Relaxed structures from a DFT study of a Ga dangling bond (backed by three As) near the interface of Al2O3 on In0.5Ga0.5As(110)

They can include metastable forms and reference structures, such as a clean host or a free molecule. Learned potentials proposed many of the starting structures, and made any amorphous part.

A reaction's end (Al60As54Ga30H4In24O90), relaxed in r2SCAN:
262
Lattice="11.849 0 0 0 12.4576 0 0.4713 -0.3127 30.4117" pbc="T T T"
As 1.644 4.128 0.12
As 1.618 8.237 0.169
As 7.35 8.272 0.166
As 1.622 12.437 0.307
As 7.82 4.16 0.436
Ga 3.083 6.194 0.467
Ga 9.065 1.914 0.653
Ga 8.891 6.472 0.661
Ga 8.925 10.038 0.723
Ga 2.754 2.097 0.842
Ga 2.729 10.298 0.805
As 7.72 12.29 0.794
H 8.525 12.303 2.077
In 0.213 4.126 2.335
In 0.27 8.219 2.426
In 6.105 4.163 2.488
As 10.433 6.2 2.549
In 6.045 8.208 2.452
In 0.156 12.35 2.492
As 10.48 2.027 2.632
As 4.447 2.113 2.599
As 4.421 6.16 2.561
As 10.434 10.235 2.636
As 4.392 10.253 2.604
In 5.832 12.392 2.687
Ga 8.991 2.001 4.649
As 1.681 4.102 4.554
As 7.653 4.088 4.608
Ga 3.114 6.137 4.642
Ga 9.023 6.17 4.621
As 1.733 8.203 4.609
As 7.617 8.222 4.573
As 1.717 12.38 4.619
Ga 3.051 2.037 4.667
Ga 3.06 10.291 4.695
Ga 8.98 10.293 4.651
As 7.592 12.382 4.66
In 11.944 4.069 6.647
As 4.429 2.001 6.721
As 10.352 1.985 6.718
In 6.052 4.066 6.701
As 4.444 6.13 6.712
As 10.353 6.146 6.701
In 6.04 8.209 6.68
In 11.95 8.219 6.661
As 4.446 10.292 6.735
As 10.353 10.3 6.699
In 0.108 12.374 6.694
In 6.029 12.381 6.768
As 1.687 8.214 8.749
As 7.631 -0.089 8.832
Ga 3.033 1.991 8.771
Ga 9.001 1.98 8.81
As 1.67 4.062 8.752
As 7.638 4.053 8.792
Ga 3.049 6.134 8.753
Ga 8.996 6.138 8.783
As 7.636 8.213 8.764
Ga 3.06 10.286 8.792
Ga 8.995 10.294 8.768
As 1.687 12.361 8.787
As 4.409 1.973 10.825
As 4.442 6.124 10.787
In 6.031 8.204 10.842
In 11.955 8.217 10.846
As 4.437 10.274 10.847
As 10.337 10.289 10.835
In 6.007 -0.094 10.9
In 11.959 -0.103 10.893
As 10.34 1.967 10.903
In 6.018 4.035 10.861
In 11.94 4.043 10.858
As 10.352 6.129 10.86
Ga 3.091 6.133 12.835
Ga 8.897 10.323 12.848
Ga 3.077 1.959 12.903
As 1.737 4.054 12.909
Ga 8.929 6.096 12.899
As 1.735 8.213 12.895
As 7.601 8.19 12.938
As 7.528 -0.077 13.026
Ga 8.952 1.95 12.984
As 7.57 4.031 12.976
Ga 3.159 10.271 12.972
As 1.741 12.316 12.961
As 4.36 6.144 14.94
As 10.323 6.105 14.93
In 11.855 8.226 14.865
As 10.258 10.264 14.856
As 4.449 1.968 15.011
As 10.468 1.961 14.973
In 11.963 4.082 14.964
In 6.007 8.191 15.035
In 11.92 12.266 14.989
In 5.979 4.074 15.089
As 4.447 10.269 15.103
In 6.155 -0.132 15.326
Ga 2.549 2.118 16.54
Ga 2.562 6.4 16.619
Ga 8.914 10.258 16.923
As 1.839 -0.164 16.971
As 7.897 3.831 16.971
Ga 8.997 6.025 17.011
As 1.111 8.234 17.135
As 7.569 8.058 17.176
Ga 3.091 9.837 17.217
Ga 9.57 1.81 17.28
As 1.462 4.231 17.255
As 7.795 -0.012 17.432
O 3.569 6.609 18.228
H 7.16 3.912 18.295
O 10.339 10 18.279
H 4.24 1.024 18.47
O 10.808 2.826 18.454
O 9.958 5.54 18.856
O 10.512 0.483 19.036
Al 11.322 4.442 19.107
O 3.632 1.312 19.165
O 5.013 4.079 19.159
Al 10.994 11.339 19.209
Al 2.08 0.06 19.345
Al 3.85 7.991 19.33
Al 3.841 5.346 19.386
Al 7.054 8.473 19.63
O 5.258 9.079 19.591
Al 9.754 9.113 19.72
O 8.069 9.901 19.683
O 0.807 11.149 19.736
O 8.774 7.682 19.871
Al 11.191 1.825 19.955
Al 4.089 2.781 20.128
O 6.27 11.609 20.103
O 2.81 4.122 20.222
O 1.178 1.377 20.265
Al 9.009 6.053 20.259
O 2.28 8.31 20.32
O 3.216 11.26 20.297
Al 6.289 4.063 20.407
O 0.681 5.662 20.387
O 4.557 6.628 20.399
Al 4.885 10.614 20.388
O 5.978 2.347 20.511
O 7.365 5.427 20.543
Al 1.915 10.045 20.515
O 10.935 3.59 20.743
O 11.286 8.538 20.666
Al 6.333 0.703 20.826
O 10.094 10.752 20.767
Al 8.116 11.216 20.773
Al 0.782 7.37 20.854
O 8.071 0.543 21.129
O 6.741 7.974 21.415
Al 1.669 4.622 21.488
Al 5.888 6.399 21.563
O 10.712 1.185 21.693
Al 1.874 1.794 21.827
O 3.556 2.213 21.755
O 5.395 4.571 21.871
O 9.843 5.938 21.872
Al 11.201 9.949 21.973
O 5.227 0.434 22.114
O 1.207 9.963 22.144
O 5.002 10.195 22.149
Al 9.054 1.416 22.242
Al 10.225 4.209 22.25
O 7.779 10.507 22.408
O 1.134 3.212 22.52
O 8.766 3.145 22.619
Al 6.487 9.266 22.574
O 2.625 5.448 22.715
O 0.573 7.065 22.686
O 1.442 0.504 22.982
Al 10.64 7.158 23.001
Al 11.494 0.42 23.077
Al 4.839 1.989 23.053
O 5.17 6.64 23.148
O 10.437 8.886 23.184
Al 4.326 5.06 23.338
O 11.054 11.243 23.302
Al 4.767 11.614 23.272
O 8.964 0.449 23.727
O 11.139 4.393 23.736
Al 1.972 9.687 23.715
O 2.889 8.201 23.838
O 6.471 1.976 23.918
Al 1.962 6.639 23.904
Al 7.972 11.403 23.965
Al 7.623 3.308 24.125
O 4.314 3.454 24.078
O 4.11 0.753 24.21
O 6.153 8.747 24.203
O 3.214 10.915 24.155
O 6.272 11.7 24.211
Al 0.48 3.011 24.318
O 11.206 1.564 24.384
Al 4.528 7.678 24.409
Al 2.362 0.585 24.517
O 6.959 4.774 24.645
O 10.134 6.724 24.627
Al 10.725 10.042 24.602
O 3.605 6.047 24.91
O 0.707 9.697 24.917
O 2.084 2.266 24.963
O 8.87 10.277 24.964
Al 9.53 1.286 25.247
Al 6.013 0.67 25.308
Al 11.241 5.349 25.274
O 8.847 2.927 25.362
O 0.912 6.415 25.388
Al 3.715 2.818 25.605
O 12.102 3.855 25.879
Al 6.56 8.523 25.92
O 7.738 0.473 25.977
Al 3.335 11.046 25.995
O 2.067 -0.178 26.068
O 7.533 7.028 26.084
O 4.823 8.198 26.138
Al 9.284 7.049 26.161
Al 6.867 5.325 26.28
O 4.945 11.49 26.327
O 5.039 1.83 26.368
O 10.781 10.339 26.373
Al 3.788 5.633 26.643
O 3 4.011 26.758
O 10.204 5.662 26.77
O 2.528 9.731 26.841
Al 0.661 9.967 26.774
Al 8.994 10.115 26.793
O 10.104 1.425 26.898
O 7.145 9.837 26.941
O 5.383 5.445 27.062
Al 1.189 6.84 27.138
Al 9 3.067 27.166
Al 1.332 3.689 27.285
O 9.462 8.388 27.291
O 2.906 6.982 27.436
O 7.744 4.325 27.483
Al 3.742 8.584 27.533
O 12.156 8.296 27.582
Al 7.937 0.355 27.744
Al 5.769 10.752 27.713
O 0.957 1.986 27.832
Al 1.772 0.331 27.854
O 0.748 5.3 27.957
O 0.504 11.471 27.97
O 9.089 11.479 27.992
Al 4.978 1.236 28.112
O 6.297 -0.103 28.317
O 3.411 0.575 28.269
Al 11.101 1.869 28.261
O 8.049 2.009 28.279
O 10.418 3.521 28.326
Al 10.864 5.226 28.361
O 4.745 9.601 28.499
Al 10.676 8.268 28.628
Al 10.734 11.493 28.803
Al 6.962 3.345 28.86
O 5.44 2.599 29.052
O 10.516 6.622 29.36
O 10.706 0.721 29.52
O 10.591 9.823 29.501
H 4.625 5.891 29.731

A reaction's end (Al60As54Ga30H4In24O90), relaxed in r2SCAN:
262
Lattice="11.849 0 0 0 12.4576 0 0.4713 -0.3127 30.4117" pbc="T T T"
As 1.641 4.122 0.138
As 1.621 8.231 0.179
As 7.356 8.276 0.172
As 1.623 12.427 0.312
As 7.819 4.165 0.437
Ga 3.084 6.186 0.481
Ga 9.07 1.922 0.649
Ga 8.896 6.476 0.664
Ga 8.929 10.05 0.721
Ga 2.727 10.292 0.822
As 7.722 12.298 0.796
Ga 2.745 2.088 0.862
H 8.525 12.311 2.08
In 0.214 4.12 2.353
In 0.27 8.215 2.432
In 6.108 4.156 2.494
In 6.051 8.202 2.459
In 0.159 12.347 2.499
As 10.479 2.022 2.638
As 4.446 2.106 2.617
As 4.425 6.154 2.574
As 10.433 6.195 2.559
As 4.396 10.245 2.617
As 10.435 10.233 2.641
In 5.834 12.387 2.693
As 1.682 4.092 4.574
As 7.652 4.077 4.618
Ga 9.024 6.159 4.632
As 1.733 8.194 4.616
As 7.619 8.212 4.584
As 1.719 12.371 4.629
Ga 3.053 2.028 4.691
Ga 8.991 1.99 4.657
Ga 3.116 6.128 4.655
Ga 3.061 10.281 4.707
Ga 8.981 10.284 4.656
As 7.591 12.372 4.669
As 10.351 1.97 6.73
In 6.053 4.049 6.713
In 11.946 4.052 6.669
As 4.444 6.114 6.727
As 10.353 6.128 6.716
In 6.041 8.192 6.691
In 11.948 8.204 6.664
As 4.448 10.276 6.748
As 10.353 10.287 6.707
In 0.109 12.36 6.7
As 4.426 1.988 6.754
In 6.029 12.368 6.778
Ga 3.037 1.974 8.817
Ga 9.001 1.96 8.823
As 1.666 4.04 8.78
As 7.635 4.03 8.808
Ga 3.047 6.11 8.768
Ga 8.996 6.113 8.8
As 1.685 8.191 8.752
As 7.637 8.19 8.776
Ga 3.057 10.264 8.8
Ga 8.993 10.274 8.775
As 1.69 12.342 8.794
As 7.628 12.349 8.845
As 4.44 6.088 10.802
In 11.944 8.184 10.839
As 4.446 10.246 10.848
As 10.332 10.26 10.843
In 6.004 -0.107 10.914
As 4.398 1.949 10.893
As 10.335 1.942 10.922
In 6.019 4.001 10.881
In 11.945 4.011 10.894
As 10.347 6.093 10.883
In 6.03 8.164 10.853
In 11.953 12.33 10.888
Ga 8.876 10.283 12.848
Ga 3.095 6.085 12.855
Ga 8.925 6.054 12.927
As 1.733 8.165 12.883
Ga 3.136 10.231 12.941
As 1.75 12.288 12.947
As 7.523 -0.111 13.038
Ga 3.088 1.931 13.009
Ga 8.948 1.923 13.006
As 1.737 4.014 12.952
As 7.555 3.994 13.008
As 7.587 8.147 12.956
In 11.806 8.158 14.803
As 10.252 10.22 14.833
In 11.876 12.249 14.91
As 10.454 1.94 15.002
In 12.017 4.011 15.046
As 10.331 6.019 14.95
As 4.355 6.082 14.969
As 4.49 10.245 15.04
As 4.438 1.92 15.143
In 5.987 4.012 15.149
In 6.003 8.118 15.066
In 6.175 -0.107 15.354
Ga 2.556 6.335 16.65
Ga 2.757 9.937 16.766
Ga 8.94 10.236 16.915
Ga 2.817 1.95 17.015
As 7.913 3.783 17.001
Ga 8.995 5.985 17.027
As 1.67 12.218 16.972
As 1.071 8.191 17.075
As 7.586 8.037 17.186
Ga 9.599 1.727 17.334
As 1.49 4.155 17.319
As 7.811 -0.069 17.435
O 3.556 6.67 18.244
H 3.494 9.497 18.199
H 7.162 3.88 18.315
O 10.367 10.01 18.276
O 10.784 2.838 18.464
O 9.969 5.554 18.848
O 3.418 1.474 18.905
O 10.496 0.506 19.004
O 4.984 4.126 19.11
Al 11.337 4.45 19.091
Al 11.023 11.366 19.189
Al 2.131 0.159 19.313
Al 3.82 5.381 19.39
Al 3.867 8.009 19.37
Al 7.074 8.487 19.628
O 5.27 9.107 19.583
Al 9.771 9.141 19.724
O 8.087 9.915 19.68
O 0.816 11.211 19.773
O 8.798 7.701 19.873
Al 11.178 1.846 19.959
Al 4.026 2.75 19.973
O 6.302 11.619 20.085
O 2.8 4.16 20.218
Al 9.01 6.065 20.248
O 3.254 11.288 20.213
O 1.123 1.396 20.267
O 2.298 8.392 20.303
O 5.941 2.356 20.417
Al 6.249 4.076 20.363
O 0.702 5.731 20.399
O 4.556 6.65 20.413
Al 4.915 10.647 20.383
O 7.356 5.438 20.511
Al 1.928 10.124 20.536
O 10.958 3.631 20.742
O 11.307 8.582 20.666
Al 6.334 0.733 20.767
O 10.101 10.791 20.755
Al 8.125 11.247 20.755
Al 0.809 7.429 20.869
O 8.069 0.582 21.103
O 6.749 7.993 21.405
Al 1.672 4.662 21.481
Al 5.91 6.405 21.556
O 10.686 1.216 21.679
O 3.56 2.195 21.661
Al 1.872 1.829 21.794
O 5.416 4.587 21.863
O 9.842 5.969 21.867
Al 11.21 9.994 21.965
O 5.251 0.45 22.078
O 5.005 10.22 22.139
Al 9.033 1.452 22.233
Al 10.231 4.242 22.241
O 1.223 10 22.155
O 7.782 10.535 22.393
O 1.156 3.246 22.518
O 8.766 3.184 22.61
Al 6.495 9.289 22.562
O 2.632 5.488 22.707
O 0.586 7.12 22.696
O 1.438 0.539 22.957
Al 4.831 2.016 22.986
Al 10.646 7.195 22.991
Al 11.491 0.458 23.055
O 5.184 6.661 23.137
O 10.439 8.924 23.171
Al 4.333 5.083 23.317
O 11.06 11.28 23.297
Al 4.777 11.65 23.256
O 8.957 0.48 23.714
O 11.15 4.428 23.723
Al 1.98 9.707 23.721
O 2.904 8.228 23.838
O 6.467 2.014 23.881
Al 1.973 6.668 23.906
Al 7.976 11.428 23.949
O 4.293 3.466 24.03
Al 7.617 3.347 24.108
O 3.217 10.946 24.142
O 4.107 0.784 24.16
O 6.165 8.772 24.192
O 6.277 11.736 24.2
Al 0.487 3.039 24.301
O 11.201 1.601 24.361
Al 4.543 7.696 24.4
Al 2.364 0.602 24.488
O 6.936 4.799 24.647
O 10.144 6.758 24.619
Al 10.729 10.075 24.594
O 3.621 6.067 24.903
O 0.709 9.72 24.914
O 2.08 2.28 24.954
O 8.875 10.312 24.956
Al 9.53 1.323 25.229
Al 6.032 0.726 25.27
O 8.841 2.963 25.348
Al 11.251 5.379 25.263
O 0.924 6.44 25.388
Al 3.712 2.838 25.568
O 12.107 3.882 25.863
Al 6.569 8.549 25.91
O 2.068 -0.155 26.046
O 7.739 0.518 25.963
Al 3.335 11.068 25.982
O 7.541 7.052 26.075
O 4.834 8.22 26.126
Al 9.292 7.075 26.154
O 5.033 1.85 26.336
Al 6.867 5.354 26.282
O 4.942 11.502 26.316
O 10.785 10.359 26.369
Al 3.798 5.654 26.636
O 3.009 4.03 26.734
O 10.216 5.69 26.761
O 2.531 9.751 26.831
Al 0.664 9.986 26.77
Al 8.998 10.141 26.786
O 10.111 1.46 26.879
O 7.151 9.862 26.932
O 5.389 5.479 27.075
Al 1.198 6.86 27.138
Al 9.003 3.093 27.153
Al 1.34 3.709 27.26
O 9.465 8.411 27.287
O 2.915 7.004 27.43
O 7.75 4.352 27.479
Al 3.752 8.606 27.519
O 12.162 8.316 27.582
Al 7.934 0.382 27.729
Al 5.769 10.774 27.7
Al 1.772 0.36 27.822
O 0.958 2.013 27.818
O 0.76 5.315 27.951
O 0.508 11.498 27.959
O 9.091 11.51 27.979
Al 4.973 1.258 28.085
Al 11.101 1.896 28.25
O 6.295 -0.078 28.3
O 3.405 0.599 28.257
O 8.057 2.033 28.27
O 10.419 3.546 28.318
Al 10.874 5.248 28.352
O 4.753 9.617 28.491
Al 10.679 8.287 28.625
Al 6.965 3.364 28.85
Al 10.737 11.517 28.793
O 5.441 2.622 29.021
O 10.522 6.64 29.355
O 10.707 0.746 29.509
O 10.591 9.846 29.494
H 4.625 5.881 29.745

A reaction's end (Al60As54Ga30H4In24O90), relaxed in r2SCAN:
262
Lattice="11.849 0 0 0 12.4576 0 0.4713 -0.3127 30.4117" pbc="T T T"
As 1.659 4.138 0.125
As 1.629 8.246 0.169
As 7.358 8.273 0.172
As 1.638 12.452 0.296
As 7.816 4.155 0.427
Ga 3.098 6.206 0.472
Ga 9.068 1.913 0.647
Ga 8.894 6.466 0.66
Ga 8.935 10.038 0.725
Ga 2.772 2.11 0.848
Ga 2.739 10.311 0.796
As 7.726 12.291 0.794
H 8.535 12.305 2.075
In 0.23 4.14 2.34
In 0.281 8.232 2.424
In 6.119 4.178 2.494
As 10.444 6.21 2.549
In 6.059 8.223 2.46
In 0.174 12.369 2.484
As 10.492 2.042 2.622
As 4.46 2.129 2.613
As 4.435 6.176 2.568
As 4.406 10.269 2.592
As 10.451 10.253 2.633
In 5.846 12.409 2.692
Ga 9.01 2.028 4.644
As 1.698 4.127 4.564
As 7.671 4.115 4.612
Ga 3.13 6.164 4.65
Ga 9.044 6.194 4.628
As 1.746 8.228 4.608
As 7.641 8.248 4.575
As 1.735 12.407 4.613
As 7.611 -0.048 4.661
Ga 3.069 2.064 4.685
Ga 3.076 10.316 4.68
Ga 9.002 10.321 4.651
In 0.131 -0.044 6.687
As 4.45 2.038 6.745
As 10.373 2.022 6.713
In 0.121 4.102 6.663
In 6.073 4.102 6.708
As 4.465 6.166 6.72
As 10.375 6.177 6.712
In 6.065 8.241 6.681
In 0.12 8.252 6.665
As 4.472 10.326 6.71
As 10.377 10.338 6.7
In 6.051 -0.039 6.77
As 1.721 -0.049 8.774
As 7.656 -0.043 8.832
Ga 3.072 2.039 8.815
Ga 9.024 2.028 8.804
As 1.7 4.105 8.769
As 7.657 4.097 8.802
Ga 3.074 6.178 8.764
Ga 9.022 6.176 8.799
As 1.71 8.257 8.752
As 7.663 8.252 8.765
Ga 3.084 10.328 8.755
Ga 9.018 10.337 8.769
As 4.46 6.167 10.806
In 6.058 8.236 10.841
As 4.483 10.325 10.783
As 10.365 10.335 10.833
In 6.04 -0.03 10.906
In 11.979 -0.046 10.862
As 4.436 2.03 10.896
As 10.37 2.029 10.889
In 6.055 4.092 10.887
In 11.983 4.091 10.883
As 10.383 6.171 10.882
In 11.978 8.26 10.851
Ga 8.918 10.356 12.842
As 1.763 -0.085 12.922
As 1.766 4.094 12.948
Ga 3.115 6.173 12.863
As 7.619 8.232 12.945
As 1.761 8.258 12.9
Ga 3.162 10.323 12.851
As 7.591 -0.01 13.01
Ga 3.115 2.007 13.01
Ga 8.985 2.033 12.966
As 7.61 4.112 13.007
Ga 9.001 6.173 12.953
In 11.857 -0.111 14.862
In 11.949 8.329 14.936
As 10.267 10.293 14.851
As 4.576 10.393 14.865
As 10.457 2.049 14.972
In 12.046 4.103 15.039
As 4.383 6.166 14.974
As 10.435 6.174 14.993
In 6.006 8.218 15.034
In 6.007 4.087 15.122
As 4.454 2 15.151
In 6.234 -0.005 15.306
Ga 2.619 6.463 16.684
Ga 3.028 10.325 16.733
As 1.609 -0.083 16.922
Ga 8.921 10.272 16.917
Ga 2.802 2.036 17.015
As 7.923 3.841 16.982
Ga 9.021 6.032 17.005
As 1.389 8.495 17.143
As 7.574 8.069 17.163
Ga 9.591 1.781 17.297
As 1.505 4.267 17.321
As 7.813 -0.013 17.437
H 3.996 10.451 17.979
H 7.166 3.982 18.289
O 3.589 6.636 18.325
O 10.329 9.983 18.279
O 10.816 2.814 18.449
O 3.402 1.443 18.899
O 9.976 5.54 18.855
O 10.465 0.48 19.034
O 4.98 4.056 19.136
Al 11.341 4.431 19.087
Al 10.98 11.339 19.198
Al 2.103 0.136 19.286
Al 3.787 5.275 19.397
Al 3.861 7.838 19.58
Al 7.038 8.433 19.61
O 5.16 9.017 19.574
Al 9.738 9.095 19.715
O 8.045 9.864 19.677
O 0.787 11.174 19.729
O 8.761 7.652 19.875
Al 11.166 1.815 19.96
Al 4.022 2.674 19.993
O 6.264 11.554 20.066
O 2.775 4.074 20.235
O 3.195 11.273 20.248
O 1.106 1.355 20.272
Al 8.999 6.018 20.251
Al 4.851 10.604 20.324
O 5.934 2.288 20.414
Al 6.243 4.005 20.393
O 0.709 5.694 20.414
O 2.295 8.358 20.351
O 7.346 5.378 20.535
O 4.515 6.487 20.526
Al 1.88 10.101 20.535
O 10.94 3.598 20.737
O 11.284 8.534 20.66
Al 6.311 0.663 20.76
O 10.065 10.736 20.757
Al 8.095 11.187 20.759
Al 0.784 7.387 20.897
O 8.042 0.514 21.107
O 6.691 7.936 21.386
Al 1.658 4.605 21.497
Al 5.935 6.31 21.607
O 10.667 1.183 21.689
O 3.547 2.137 21.68
Al 1.856 1.776 21.801
O 5.445 4.487 21.919
O 9.823 5.922 21.873
Al 11.172 9.944 21.968
O 5.238 0.401 22.08
O 4.969 10.173 22.099
Al 9.008 1.395 22.231
Al 10.209 4.189 22.245
O 1.181 9.958 22.152
O 7.753 10.471 22.39
O 1.135 3.191 22.529
Al 6.449 9.243 22.542
O 8.741 3.13 22.607
O 2.619 5.431 22.721
O 0.564 7.073 22.71
O 1.415 0.489 22.965
Al 4.819 1.962 23.002
Al 10.623 7.143 23.002
Al 11.466 0.411 23.061
O 5.194 6.584 23.176
O 10.411 8.872 23.173
Al 4.752 11.592 23.236
Al 4.32 5.018 23.341
O 11.027 11.232 23.295
O 8.931 0.425 23.714
O 11.126 4.377 23.729
Al 1.958 9.655 23.714
O 2.886 8.173 23.825
O 6.447 1.953 23.894
Al 1.957 6.612 23.917
Al 7.949 11.371 23.945
Al 7.591 3.289 24.11
O 4.271 3.408 24.053
O 3.204 10.882 24.137
O 4.087 0.723 24.165
O 6.129 8.731 24.178
O 6.25 11.671 24.19
Al 0.463 2.986 24.311
O 11.178 1.547 24.373
Al 4.522 7.644 24.405
Al 2.342 0.558 24.494
O 6.927 4.749 24.649
O 10.121 6.709 24.626
Al 10.707 10.026 24.594
O 3.591 6.021 24.914
O 0.688 9.669 24.909
O 2.059 2.231 24.968
O 8.852 10.256 24.954
Al 9.5 1.265 25.232
Al 5.994 0.648 25.281
O 8.818 2.908 25.349
Al 11.228 5.33 25.27
O 0.9 6.393 25.393
Al 3.691 2.786 25.59
O 12.086 3.835 25.87
Al 6.548 8.511 25.897
O 2.05 -0.209 26.046
O 7.715 0.456 25.965
Al 3.324 11.021 25.975
O 7.519 7.013 26.069
O 4.815 8.177 26.127
Al 9.27 7.032 26.159
O 5.019 1.803 26.344
Al 6.849 5.311 26.28
O 4.931 11.471 26.311
O 10.766 10.322 26.366
Al 3.776 5.607 26.646
O 2.988 3.985 26.748
O 10.19 5.645 26.766
O 2.517 9.706 26.824
Al 0.648 9.947 26.765
Al 8.978 10.099 26.784
O 10.083 1.407 26.883
O 7.13 9.82 26.926
O 5.371 5.433 27.073
Al 1.177 6.819 27.141
Al 8.982 3.048 27.152
Al 1.319 3.668 27.271
O 9.447 8.371 27.287
O 2.895 6.96 27.435
O 7.732 4.311 27.478
Al 3.732 8.563 27.522
O 12.144 8.277 27.579
Al 7.919 0.339 27.731
Al 5.754 10.736 27.698
Al 1.758 0.314 27.83
O 0.942 1.968 27.822
O 0.736 5.276 27.953
O 0.494 11.452 27.96
O 9.073 11.463 27.982
Al 4.963 1.217 28.091
O 3.396 0.556 28.241
Al 11.084 1.85 28.244
O 6.281 -0.121 28.306
O 8.033 1.992 28.27
O 10.402 3.501 28.314
Al 10.851 5.206 28.355
O 4.731 9.585 28.487
Al 10.663 8.253 28.623
Al 10.722 11.478 28.79
Al 6.949 3.328 28.853
O 5.426 2.58 29.034
O 10.509 6.605 29.354
O 10.698 0.705 29.506
O 10.584 9.811 29.492
H 4.643 5.903 29.738
